Q: What does DFT-PBEsol give for Co₄Al₃Si (cobalt aluminum silicide) (space group P4/mmm)?
A: The electron phonon coupling lambda (carriers by spin, minority) is 0.053 and the transport electron phonon coupling (carriers by spin, minority) is 0.053.